According to r²SCAN ΔSCF on r²SCAN+rVV10 geometries, a surface Ga atom (bonded to 4 O, and to Cl of the adsorbate; 2.0 Å below the adsorbate-free surface's top heavy atom) beside reacted TaCl5 (split into Cl4Ta (on In and O) and Cl (on Ga)) on non-crystalline InGaZnO₄ carrying 6.9 OH per nm² of surface (adsorbed at an areal density of 0.86/nm²) (remark: its lab check passed, but had no case like this; one small patch, and a learned potential made the glass; the surface is metastable, as it has a lower form; other products may be lower) has a ΔBE(Ga 2p3/2) vs. the substrate peak of 0.23 eV, a Ga 2p3/2 XPS shift due to initial-state effects, measured from the substrate's own peak of 0.00 eV and a Ga 2p3/2 core-level shift from the substrate line (final-state part only) of 0.23 eV.